AgAu2Sc2InO6 (space group C2/m), Ag vacancy by the study of a defect (r2SCAN, against HSE06's band edges) -> formation energy of the defect with the Fermi level at mid-gap, under growth conditions that favour it 0.43 eV
marcasite-type cobalt dinitride by DFT (r2SCAN) -> mass density 6.33 g/cm^3, E_compound − E_competing phases 112 meV per atom, crystal binding energy relative to isolated atoms 4.67 eV/atom, Fermi-level density of states 0.22 per eV per atom
tetragonal Mo7TaGe4Si12 (space group P4/mmm) by DFT (r2SCAN) -> formation energy from the elements -0.4 eV/atom
rhombohedral CeSc6In9B16O48 (space group R-3) by hybrid DFT (HSE06) -> calculated E_g 3.1 eV